At the r²SCAN+U level, α-NaFeO2 (space group R-3m) (at 600 K) shows a frequency below which heat is carried in 100 nm grains (50%) of 140 cm-1 and a frequency below which heat is carried in 100 nm grains (90%) of 288 cm-1.